Relaxed structures from a DFT study of interstitial O near the interface of amorphous Al2O3 on monolayer MoS2

They can include metastable forms and reference structures, such as a clean host or a free molecule. Learned potentials proposed many of the starting structures, and made any amorphous part.

A periodic cell (Al60H8Mo16O95S32), relaxed in HSE06+D3(BJ):
211
Lattice="12.6898 0 0 0 10.9897 0 0 0 19.6064" pbc="T T T"
S 0.4 1.724 1.63
S 3.601 1.71 1.565
S 6.771 1.707 1.567
S 9.937 1.706 1.575
S 1.999 4.45 1.59
S 5.18 4.451 1.566
S 8.354 4.452 1.567
S 11.532 4.452 1.569
S 0.426 7.198 1.552
S 3.605 7.19 1.563
S 6.768 7.197 1.573
S 9.932 7.207 1.566
S 2.025 9.94 1.578
S 5.19 9.944 1.567
S 8.354 9.948 1.573
S 11.497 9.947 1.582
Mo 2.016 0.796 3.103
Mo 5.184 0.79 3.102
Mo 8.351 0.79 3.111
Mo 11.514 0.784 3.122
Mo 3.596 3.537 3.11
Mo 6.767 3.537 3.107
Mo 9.942 3.543 3.109
Mo 0.418 3.556 3.14
Mo 2.013 6.289 3.102
Mo 5.182 6.277 3.109
Mo 8.356 6.281 3.105
Mo 11.528 6.291 3.092
Mo 0.409 9.026 3.093
Mo 3.611 9.018 3.103
Mo 6.773 9.032 3.11
Mo 9.933 9.032 3.119
S 3.602 1.7 4.633
S 6.764 1.706 4.647
S 9.935 1.712 4.646
S 5.18 4.446 4.646
S 8.354 4.451 4.647
S 11.516 4.486 4.639
S 0.422 7.202 4.634
S 3.598 7.194 4.647
S 6.772 7.198 4.646
S 9.945 7.196 4.64
S 2.003 9.931 4.598
S 5.185 9.949 4.644
S 0.422 1.704 4.656
S 2.018 4.47 4.657
S 11.528 9.94 4.651
S 8.351 9.95 4.657
H 2.011 10.612 6.604
H 8.191 7.391 6.878
H 3.163 2.292 7.283
H 9.065 2.538 7.405
O 2.215 2.607 7.355
O 11.39 3.51 7.355
O 2.286 10.872 7.492
O 11.634 6.592 7.705
O 8.469 7.086 7.747
O 10.573 9.17 7.675
O 4.678 1.947 7.799
O 6.392 4.589 7.778
O 12.347 0.647 7.859
O 9.412 1.777 7.89
O 0.766 8.878 7.88
O 3.798 4.741 8.13
Al 11.979 4.907 8.128
O 1.049 5.333 8.082
Al 1.345 1.286 8.248
Al 11.236 2.03 8.189
O 7.799 4.347 8.22
Al 10.228 7.585 8.203
Al 12.024 9.871 8.24
Al 0.768 7.13 8.316
O 2.733 7.54 8.328
Al 5.096 3.506 8.436
Al 2.109 4 8.527
Al 2.534 9.339 8.491
O 4.564 9.83 8.454
Al 7.23 6.023 8.619
O 5.634 7.054 8.617
Al 5.16 0.544 8.724
Al 3.952 6.372 8.783
O 6.809 1.072 9.15
O 0.558 2.791 9.213
Al 8.52 1.421 9.404
Al 5.544 8.656 9.392
O 2.354 1.073 9.689
O 11.566 4.837 9.862
O 10.097 7.215 9.902
O 10.943 1.927 9.96
O 0.234 7.304 10.016
O 12.046 9.905 10.023
O 9.368 0.06 10.141
O 5.287 3.391 10.194
O 2.659 3.711 10.187
O 6.885 9.352 10.246
O 7.577 6.229 10.349
O 2.177 9.619 10.254
O 4.854 0.513 10.525
O 3.687 6.14 10.541
Al 1.619 2.349 10.684
O 8.021 2.548 10.677
Al 11.79 3.302 10.699
Al 11.258 0.297 10.821
Al 11.521 6.409 10.759
Al 6.223 1.898 10.878
O 4.667 8.533 10.912
Al 0.587 8.833 10.918
Al 3.124 0.113 10.969
Al 3.999 4.442 11.133
Al 8.241 10.115 11.067
Al 8.933 7.154 11.33
O 0.203 0.915 11.403
Al 3.419 7.544 11.648
Al 5.637 9.944 11.736
O 0.501 3.242 11.848
Al 6.841 5.629 11.815
O 9.17 8.849 11.834
O 7.063 0.186 11.984
O 10.559 3.546 12.033
Al 8.847 3.128 12.081
O 10.243 6.241 12.11
O 1.759 7.916 12.145
O 2.627 1.655 12.171
O 5.326 4.962 12.295
O 12.565 5.693 12.254
O 12.056 8.416 12.319
O 3.907 10.32 12.434
O 10.656 10.841 12.49
O 5.879 2.281 12.628
O 7.716 4.324 12.688
O 2.877 4.379 12.656
O 7.753 6.805 12.765
Al 0.768 1.538 12.937
Al 10.556 9.122 13.015
Al 1.005 4.428 13.107
Al 10.955 4.949 13.094
Al 0.457 7.16 13.132
O 8.839 1.807 13.214
O 6.218 9.032 13.18
O 4.011 7.132 13.329
Al 7.098 1.253 13.614
Al 3.211 2.71 13.631
Al 10.335 1.051 13.708
Al 6.095 3.815 13.69
O 1.423 0.036 13.811
Al 3.158 10.839 13.877
Al 3.386 5.596 14.021
O 12.011 1.553 14.087
O 1.482 2.858 14.145
Al 8.126 5.723 14.111
O 1.556 5.88 14.141
Al 4.914 8.415 14.153
O 12.188 4.346 14.309
O 9.654 4.802 14.309
O 4.349 3.884 14.483
O 9.475 8.658 14.452
O 3.752 1.301 14.667
O 12.088 7.145 14.662
Al 7.496 9.149 14.738
O 6.887 2.617 14.816
O 6.571 5.249 14.806
O 6.961 10.909 14.788
O 3.671 9.509 14.934
O 11.725 9.752 14.909
Al 0.271 10.945 15.116
O 9.793 0.429 15.208
Al 12.595 2.832 15.389
O 6.035 8.25 15.48
Al 0.065 5.642 15.661
O 8.489 6.564 15.713
Al 10.152 7.121 15.742
O 3.644 5.856 15.813
Al 9.925 4.347 16.031
Al 12.546 8.377 15.984
Al 10.042 9.793 16.006
O 10.81 2.816 16.225
Al 4.444 4.333 16.243
O 1.156 9.625 16.201
O 0.509 1.296 16.264
Al 4.098 1.44 16.414
O 11.024 5.668 16.399
O 8.257 9.626 16.407
O 0.688 4.115 16.474
Al 2.888 9.532 16.506
Al 7.083 0.022 16.625
Al 7.041 2.753 16.577
Al 7.114 5.508 16.585
O 0.974 7.003 16.604
Al 9.865 1.39 16.673
O 3.377 3.019 16.82
O 8.353 4.13 16.773
O 10.903 8.345 16.756
O 5.753 1.314 16.876
O 5.928 4.086 17.046
O 8.176 1.438 17.128
Al 2.644 6.618 17.104
O 3.018 0.206 17.203
Al 5.586 8.077 17.168
O 3.648 8.141 17.306
O 10.582 10.982 17.47
Al 1.987 3.83 17.609
Al 1.373 0.797 17.686
O 6.334 6.651 17.653
O 5.969 9.779 17.68
H 11.348 10.85 18.053
O 2.621 5.299 18.202
H 5.489 10.202 18.395
O 1.549 2.373 18.559
O 0.351 10.843 18.69
H 0.617 10.063 19.169
H 1.034 2.38 19.382

A periodic cell (Al60H8Mo16O95S32), relaxed in HSE06+D3(BJ):
211
Lattice="12.6898 0 0 0 10.9897 0 0 0 19.6064" pbc="T T T"
S 0.455 7.205 1.544
S 0.427 1.731 1.628
S 3.628 1.716 1.56
S 6.796 1.715 1.561
S 9.966 1.713 1.57
S 2.027 4.455 1.586
S 5.206 4.457 1.561
S 8.381 4.459 1.561
S 11.562 4.458 1.563
S 3.633 7.197 1.557
S 6.795 7.204 1.568
S 9.96 7.215 1.56
S 2.054 9.947 1.568
S 5.217 9.951 1.561
S 8.381 9.954 1.565
S 11.525 9.955 1.576
Mo 2.044 0.801 3.098
Mo 5.211 0.797 3.098
Mo 8.377 0.796 3.103
Mo 11.542 0.79 3.118
Mo 3.624 3.543 3.107
Mo 6.794 3.544 3.103
Mo 0.446 3.562 3.138
Mo 9.971 3.553 3.103
Mo 2.041 6.295 3.095
Mo 5.209 6.282 3.104
Mo 8.383 6.288 3.099
Mo 11.557 6.297 3.086
Mo 0.439 9.034 3.084
Mo 3.638 9.025 3.097
Mo 6.8 9.04 3.105
Mo 9.961 9.042 3.113
S 3.629 1.705 4.63
S 6.791 1.713 4.641
S 9.959 1.721 4.638
S 5.208 4.453 4.644
S 8.382 4.458 4.642
S 11.544 4.493 4.634
S 0.451 7.21 4.626
S 3.625 7.2 4.641
S 6.797 7.204 4.639
S 9.974 7.205 4.632
S 2.031 9.935 4.591
S 11.558 9.946 4.644
S 5.212 9.956 4.639
S 0.45 1.709 4.652
S 2.046 4.478 4.652
S 8.378 9.959 4.651
H 2.018 10.636 6.573
H 8.336 7.015 6.726
H 9.086 2.048 7.133
H 3.212 2.313 7.322
O 11.364 3.53 7.346
O 2.251 2.62 7.358
O 2.282 10.891 7.467
O 10.563 9.149 7.636
O 11.665 6.577 7.667
O 8.522 6.889 7.665
O 12.346 0.646 7.846
O 4.729 2.021 7.801
O 9.478 1.683 7.927
O 6.611 4.541 7.929
O 0.748 8.889 7.861
O 3.837 4.777 8.113
Al 12.005 4.896 8.131
O 1.072 5.337 8.068
Al 10.248 7.55 8.13
Al 1.339 1.302 8.218
Al 11.297 2.065 8.227
Al 11.998 9.878 8.221
Al 0.767 7.137 8.291
O 2.731 7.568 8.318
Al 5.236 3.599 8.39
O 4.585 9.902 8.421
Al 2.184 4.04 8.475
Al 7.119 6.044 8.522
Al 2.5 9.365 8.468
O 5.618 7.117 8.581
Al 5.185 0.607 8.72
Al 3.954 6.403 8.767
O 6.844 1.125 9.195
O 0.471 2.763 9.177
Al 5.529 8.72 9.358
Al 8.58 1.466 9.463
O 2.329 1.113 9.668
O 10.12 7.248 9.843
O 11.554 4.864 9.862
O 10.868 1.955 9.985
O 0.233 7.305 9.989
O 12.016 9.911 10.007
O 9.361 0.074 10.211
O 5.271 3.421 10.193
O 2.603 3.739 10.159
O 7.65 6.055 10.207
O 6.899 9.341 10.206
O 2.14 9.659 10.217
O 4.843 0.541 10.525
O 3.721 6.144 10.526
Al 1.557 2.375 10.653
O 8.031 2.657 10.683
Al 11.727 3.334 10.721
Al 11.223 0.287 10.837
Al 11.518 6.439 10.77
Al 3.082 0.153 10.945
Al 6.227 1.948 10.857
O 4.627 8.579 10.86
Al 0.58 8.838 10.883
Al 3.963 4.428 11.111
Al 8.21 10.109 11.078
Al 8.92 7.181 11.163
O 0.157 0.936 11.396
Al 6.785 5.511 11.639
Al 3.427 7.547 11.622
Al 5.553 9.996 11.725
O 0.462 3.271 11.828
O 9.16 8.837 11.83
O 7.042 0.171 11.983
O 2.58 1.678 12.146
Al 8.832 3.198 12.13
O 10.533 3.608 12.055
O 10.133 6.267 12.093
O 1.767 7.926 12.106
O 5.313 4.92 12.296
O 12.509 5.729 12.264
O 7.367 7.103 12.253
O 12.058 8.384 12.269
O 3.819 10.346 12.4
O 10.671 10.789 12.521
O 5.954 2.32 12.61
O 2.865 4.36 12.634
O 7.759 4.505 12.733
Al 0.731 1.547 12.933
Al 10.562 9.04 12.987
Al 0.973 4.433 13.102
Al 10.919 5.01 13.118
Al 0.491 7.177 13.129
O 8.845 1.821 13.193
O 6.017 9.103 13.192
O 3.982 7.101 13.3
Al 7.11 1.238 13.6
Al 3.17 2.711 13.619
O 7.737 7.284 13.609
Al 10.332 1.029 13.704
Al 6.073 3.818 13.721
O 1.385 0.054 13.816
Al 3.111 10.839 13.868
Al 3.383 5.568 14.011
O 11.985 1.584 14.092
O 1.452 2.869 14.131
O 1.578 5.859 14.115
Al 4.784 8.397 14.175
O 12.177 4.38 14.306
Al 8.105 5.676 14.294
O 9.646 4.795 14.359
O 4.333 3.872 14.477
O 9.759 8.487 14.505
O 3.734 1.298 14.64
Al 7.328 9.032 14.627
O 12.232 7.196 14.672
O 6.954 10.867 14.732
O 6.898 2.603 14.811
O 6.538 5.188 14.911
O 3.564 9.495 14.93
O 11.776 9.8 15.009
O 9.774 0.409 15.194
Al 0.292 10.987 15.167
Al 12.575 2.865 15.393
O 5.907 8.227 15.493
Al 0.098 5.68 15.658
O 3.662 5.859 15.804
Al 10.129 7.154 15.828
O 8.516 6.443 15.924
Al 12.571 8.402 16.022
Al 10.08 9.756 15.956
Al 9.924 4.373 16.096
O 10.805 2.824 16.246
Al 4.465 4.334 16.249
O 8.251 9.506 16.246
O 0.531 1.347 16.279
O 1.158 9.678 16.322
Al 4.1 1.434 16.391
O 11.06 5.692 16.389
O 0.702 4.139 16.465
Al 7.03 2.68 16.586
O 1.018 7.02 16.641
Al 2.889 9.539 16.553
Al 7.107 10.929 16.556
Al 9.857 1.379 16.655
Al 7.106 5.429 16.718
O 5.756 1.249 16.824
O 3.384 3.012 16.793
O 8.354 4.043 16.836
O 10.947 8.347 16.831
O 8.165 1.355 17.106
O 5.918 4.009 17.104
Al 2.675 6.611 17.117
O 3.04 0.219 17.215
Al 5.569 8.048 17.196
O 3.658 8.146 17.341
O 10.556 10.976 17.466
Al 2.001 3.822 17.591
Al 1.381 0.793 17.695
O 6.278 6.607 17.704
O 6.041 9.737 17.686
H 11.31 10.869 18.061
O 2.67 5.274 18.194
H 5.583 10.194 18.395
O 1.565 2.377 18.558
O 0.383 10.892 18.778
H 0.488 9.952 18.902
H 1.063 2.393 19.388

A periodic cell (Al60H8Mo16O95S32, charge -1, net moment 1 μB), relaxed in HSE06+D3(BJ):
211
Lattice="12.6898 0 0 0 10.9897 0 0 0 19.6064" pbc="T T T"
S 3.642 1.569 1.623
S 6.812 1.564 1.638
S 9.969 1.565 1.641
S 5.222 4.302 1.635
S 8.389 4.304 1.644
S 11.563 4.307 1.65
S 0.454 7.046 1.614
S 3.645 7.043 1.617
S 6.809 7.048 1.635
S 9.969 7.057 1.637
S 2.058 9.797 1.62
S 5.233 9.801 1.623
S 8.391 9.804 1.639
S 11.534 9.804 1.632
S 0.444 1.592 1.677
S 2.039 4.308 1.652
Mo 0.447 8.882 3.141
Mo 3.648 8.873 3.15
Mo 5.221 0.645 3.164
Mo 8.39 0.643 3.182
Mo 11.555 0.643 3.173
Mo 2.054 0.651 3.153
Mo 0.46 3.412 3.208
Mo 3.633 3.393 3.175
Mo 6.803 3.39 3.183
Mo 9.973 3.393 3.186
Mo 2.051 6.148 3.158
Mo 5.22 6.133 3.17
Mo 8.39 6.137 3.179
Mo 11.562 6.148 3.17
Mo 6.809 8.883 3.17
Mo 9.973 8.887 3.18
S 2.042 9.78 4.644
S 0.465 1.554 4.709
S 3.634 1.551 4.694
S 6.799 1.556 4.72
S 9.98 1.555 4.717
S 2.058 4.336 4.716
S 5.215 4.306 4.717
S 8.385 4.307 4.724
S 11.55 4.332 4.718
S 0.466 7.068 4.695
S 3.636 7.056 4.703
S 6.8 7.052 4.712
S 9.978 7.057 4.709
S 5.217 9.8 4.701
S 8.388 9.799 4.722
S 11.573 9.798 4.702
H 1.812 10.639 6.604
H 3.188 2.381 7.34
O 2.21 2.671 7.347
O 2.195 10.931 7.437
O 11.825 3.337 7.468
H 7.781 7.623 7.523
O 11.6 6.694 7.632
O 8.505 7.013 7.681
O 10.493 9.254 7.653
O 4.654 2.091 7.753
H 9.455 3.756 7.849
O 0.704 8.92 7.832
O 12.31 0.638 7.861
O 9.406 1.94 7.865
O 6.715 4.442 7.943
O 0.921 5.359 8.034
O 9.618 4.703 8.055
O 3.803 4.826 8.084
Al 11.7 5.01 8.134
Al 10.186 7.651 8.136
Al 1.299 1.357 8.208
Al 11.088 1.885 8.217
Al 11.974 9.885 8.228
Al 0.742 7.153 8.268
O 2.631 7.581 8.283
Al 5.228 3.664 8.354
Al 2.102 4.119 8.447
Al 2.48 9.394 8.444
O 4.428 9.968 8.437
Al 7.999 5.424 8.483
O 5.458 7.273 8.478
Al 5.071 0.667 8.679
Al 3.946 6.478 8.707
O 6.747 1.105 9.096
Al 8.47 1.468 9.249
O 0.505 2.827 9.176
Al 5.435 8.75 9.323
O 2.321 1.14 9.65
O 10.137 7.253 9.843
O 11.606 4.901 9.895
O 10.97 1.937 10.002
O 0.242 7.356 9.985
O 11.991 9.915 10.007
O 9.32 0.124 10.082
O 5.233 3.44 10.15
O 2.59 3.807 10.135
O 7.804 5.95 10.199
O 6.807 9.412 10.18
O 2.128 9.681 10.215
O 4.809 0.602 10.49
O 3.654 6.207 10.492
O 7.992 2.612 10.567
Al 1.636 2.418 10.661
Al 11.786 3.346 10.67
Al 11.548 6.485 10.749
Al 11.247 0.318 10.815
Al 6.179 1.961 10.801
Al 3.099 0.153 10.922
O 4.605 8.626 10.889
Al 0.572 8.884 10.884
Al 8.184 10.162 10.964
Al 3.975 4.509 11.051
Al 8.922 7.121 11.205
O 0.204 0.883 11.41
Al 6.868 5.525 11.617
Al 3.395 7.586 11.604
O 9.097 8.848 11.694
Al 5.617 9.986 11.69
O 0.481 3.255 11.825
O 7.041 0.214 11.941
Al 8.844 3.124 11.988
O 10.54 3.602 11.987
O 2.61 1.715 12.137
O 10.251 6.331 12.096
O 1.739 7.98 12.133
O 5.33 4.991 12.209
O 12.566 5.737 12.238
O 12.021 8.435 12.273
O 3.897 10.395 12.407
O 10.62 10.827 12.459
O 5.867 2.319 12.57
O 7.716 4.31 12.636
O 2.854 4.434 12.613
O 7.693 6.781 12.568
Al 0.76 1.564 12.911
Al 10.451 9.089 12.851
Al 10.939 4.995 13.045
O 8.84 1.817 13.138
Al 0.989 4.468 13.074
Al 0.442 7.213 13.112
O 6.214 9.066 13.139
O 3.988 7.172 13.294
Al 7.085 1.291 13.543
Al 3.198 2.763 13.583
Al 6.086 3.858 13.615
Al 10.326 1.053 13.668
O 1.428 0.084 13.814
Al 3.161 10.89 13.855
Al 3.362 5.642 13.983
Al 8.093 5.771 13.979
O 11.998 1.58 14.061
O 1.47 2.903 14.117
O 1.534 5.92 14.127
Al 4.904 8.451 14.103
O 9.632 4.862 14.246
O 12.167 4.385 14.274
O 4.336 3.939 14.43
O 9.469 8.716 14.358
O 3.744 1.362 14.635
O 12.076 7.208 14.641
O 6.558 5.298 14.723
Al 7.476 9.201 14.683
O 6.941 10.96 14.737
O 6.879 2.659 14.753
O 3.676 9.558 14.908
O 11.728 9.827 14.995
Al 0.285 0.005 15.122
O 9.77 0.477 15.177
Al 12.583 2.876 15.354
O 6.021 8.295 15.435
Al 0.052 5.69 15.625
O 8.463 6.638 15.585
Al 10.143 7.16 15.654
O 3.621 5.897 15.784
Al 9.913 4.388 15.955
Al 12.524 8.434 15.988
Al 10.043 9.836 15.957
O 10.798 2.861 16.185
Al 4.435 4.377 16.186
O 1.173 9.664 16.205
O 0.512 1.354 16.259
O 11.001 5.708 16.341
O 8.247 9.671 16.344
Al 4.09 1.495 16.378
O 0.673 4.16 16.446
Al 7.034 2.809 16.51
Al 7.112 5.569 16.486
Al 2.901 9.579 16.483
Al 7.078 0.075 16.567
Al 9.853 1.436 16.635
O 0.953 7.047 16.589
O 8.343 4.191 16.7
O 10.852 8.363 16.721
O 5.746 1.367 16.831
O 3.367 3.074 16.788
O 5.924 4.142 16.975
O 8.162 1.496 17.082
Al 2.626 6.662 17.078
Al 5.588 8.121 17.121
O 3.025 0.258 17.181
O 3.65 8.179 17.28
O 10.551 0.043 17.457
Al 1.973 3.878 17.581
O 6.353 6.698 17.589
O 5.966 9.828 17.632
Al 1.377 0.84 17.676
H 11.317 10.899 18.035
O 2.589 5.35 18.188
H 5.481 10.257 18.338
O 1.554 2.42 18.551
O 0.366 10.881 18.687
H 0.649 10.133 19.208
H 1.083 2.425 19.397

A periodic cell (Al60H8Mo16O95S32, charge -1, net moment 1 μB), relaxed in HSE06+D3(BJ):
211
Lattice="12.6898 0 0 0 10.9897 0 0 0 19.6064" pbc="T T T"
S 0.409 1.738 1.648
S 3.608 1.723 1.593
S 6.773 1.721 1.594
S 9.943 1.721 1.6
S 2.009 4.466 1.613
S 5.188 4.462 1.594
S 8.356 4.468 1.595
S 11.537 4.469 1.593
S 0.431 7.215 1.584
S 3.608 7.203 1.587
S 6.771 7.209 1.596
S 9.934 7.22 1.592
S 2.027 9.955 1.608
S 5.194 9.957 1.589
S 8.357 9.957 1.596
S 11.506 9.96 1.609
Mo 2.022 0.812 3.131
Mo 5.189 0.799 3.129
Mo 8.354 0.801 3.131
Mo 11.522 0.798 3.146
Mo 3.604 3.55 3.138
Mo 6.773 3.55 3.138
Mo 9.947 3.562 3.133
Mo 2.018 6.303 3.131
Mo 5.186 6.291 3.132
Mo 8.357 6.296 3.135
Mo 11.531 6.305 3.118
Mo 0.415 9.041 3.127
Mo 3.618 9.03 3.126
Mo 6.773 9.042 3.133
Mo 9.938 9.044 3.144
Mo 0.424 3.571 3.161
S 2.018 9.947 4.631
S 0.429 1.722 4.68
S 3.609 1.713 4.664
S 6.77 1.716 4.674
S 9.937 1.729 4.66
S 2.023 4.482 4.682
S 5.188 4.462 4.677
S 8.361 4.468 4.679
S 11.523 4.499 4.667
S 0.423 7.213 4.665
S 3.605 7.207 4.674
S 6.768 7.209 4.671
S 9.946 7.209 4.667
S 5.188 9.957 4.67
S 8.352 9.96 4.68
S 11.529 9.955 4.678
H 2.272 10.65 6.639
H 9.036 1.575 7.01
O 11.205 3.428 7.317
H 7.869 8.042 7.33
H 3.25 2.319 7.422
O 2.28 2.626 7.431
O 2.289 10.791 7.593
O 11.36 6.452 7.705
O 8.352 7.31 7.716
O 10.552 9.152 7.693
O 12.38 0.567 7.801
O 9.492 1.39 7.828
O 4.808 2.047 7.766
O 6.718 4.531 7.917
O 1.285 5.536 7.928
O 0.651 8.663 7.882
O 3.99 4.833 8.023
Al 11.253 1.939 8.144
O 5.343 9.978 8.101
Al 10.894 4.811 8.248
Al 10.066 7.613 8.223
O 3.267 7.854 8.204
Al 1.331 1.302 8.274
Al 2.303 4.232 8.323
Al 0.336 6.904 8.265
Al 12.001 9.834 8.252
Al 5.333 3.618 8.367
Al 2.277 9.198 8.463
Al 5.439 0.626 8.599
O 9.121 5.071 8.551
Al 7.396 5.955 8.613
O 5.843 7.056 8.613
Al 4.157 6.476 8.682
O 6.977 1.236 9.187
Al 5.679 8.718 9.232
O 0.382 2.611 9.252
Al 8.73 1.468 9.48
O 2.309 1.105 9.72
O 10.666 1.911 9.851
O 11.483 4.692 9.915
O 10.052 7.165 9.918
O 2.658 3.841 10.025
O 0.087 7.239 9.997
O 12.036 9.915 10.037
O 5.303 3.44 10.176
O 2.082 9.615 10.196
O 9.359 10.957 10.22
O 6.947 9.272 10.338
O 4.91 0.502 10.394
O 3.777 6.192 10.444
O 7.602 6.187 10.4
Al 1.694 2.51 10.588
O 8.104 2.617 10.716
Al 11.81 3.044 10.698
O 4.626 8.667 10.714
Al 3.184 0.103 10.848
Al 11.087 0.223 10.836
Al 6.295 1.981 10.818
Al 11.461 6.273 10.776
Al 0.53 8.761 10.895
Al 4.025 4.496 11.036
Al 8.248 10.057 11.169
O 12.481 1.162 11.429
Al 8.902 7.121 11.37
Al 3.448 7.608 11.497
Al 5.655 9.958 11.623
O 0.581 3.307 11.793
Al 6.818 5.638 11.831
O 9.209 8.789 11.909
O 7.08 0.189 11.993
O 1.759 7.862 12.03
O 2.581 1.683 12.109
Al 8.873 3.158 12.148
O 10.615 3.433 12.106
O 10.194 6.149 12.117
O 5.296 4.987 12.311
O 12.536 5.687 12.259
O 3.898 10.348 12.344
O 12.084 8.429 12.351
O 10.577 10.796 12.549
O 5.886 2.289 12.58
O 2.891 4.381 12.568
O 7.693 4.332 12.725
O 7.721 6.806 12.819
Al 0.716 1.61 12.857
Al 1.026 4.458 13.076
Al 10.962 4.892 13.102
Al 0.486 7.146 13.104
O 6.2 9.057 13.117
Al 10.591 9.098 13.098
O 4.016 7.184 13.207
O 8.814 1.82 13.26
Al 7.074 1.242 13.58
Al 3.19 2.721 13.559
O 1.363 0.057 13.687
Al 10.319 1.066 13.711
Al 6.072 3.799 13.668
Al 3.107 10.86 13.767
Al 3.444 5.617 13.899
O 12 1.557 14.103
O 1.473 2.881 14.112
Al 8.103 5.682 14.121
O 1.604 5.902 14.069
Al 4.892 8.448 14.071
O 12.202 4.359 14.323
O 9.639 4.751 14.312
O 4.328 3.87 14.434
O 9.472 8.597 14.501
O 3.717 1.297 14.593
O 12.112 7.138 14.644
Al 7.464 9.139 14.697
O 6.831 2.594 14.805
O 6.537 5.224 14.82
O 3.634 9.531 14.837
O 6.952 10.898 14.768
O 11.696 9.744 14.862
Al 0.238 10.968 15.03
O 9.793 0.425 15.22
Al 12.597 2.836 15.38
O 6 8.25 15.417
Al 0.032 5.643 15.666
O 3.672 5.883 15.718
O 8.47 6.51 15.737
Al 10.105 7.136 15.757
Al 12.54 8.376 15.942
Al 9.897 4.343 16.041
Al 10.017 9.79 16.015
O 1.144 9.628 16.1
O 0.514 1.286 16.23
O 10.797 2.818 16.246
Al 4.43 4.343 16.183
Al 4.081 1.436 16.334
O 10.995 5.678 16.392
Al 2.869 9.539 16.415
O 8.229 9.607 16.391
O 0.673 4.118 16.48
Al 7.062 0.009 16.598
Al 7.004 2.734 16.562
Al 7.08 5.482 16.587
O 0.972 6.998 16.582
Al 9.845 1.39 16.678
O 10.909 8.351 16.749
O 5.722 1.293 16.846
O 3.363 3.01 16.751
O 8.323 4.101 16.781
O 5.889 4.068 17.039
Al 2.658 6.615 17.013
O 3.014 0.197 17.14
O 8.147 1.423 17.117
Al 5.558 8.074 17.105
O 3.632 8.154 17.224
O 10.552 10.976 17.489
Al 1.382 0.792 17.645
Al 2.003 3.822 17.571
O 6.297 6.654 17.621
O 5.945 9.769 17.642
H 11.332 10.835 18.049
O 2.679 5.292 18.113
H 5.405 10.212 18.298
O 1.576 2.364 18.535
O 0.371 10.813 18.635
H 0.673 10.156 19.257
H 1.065 2.37 19.36
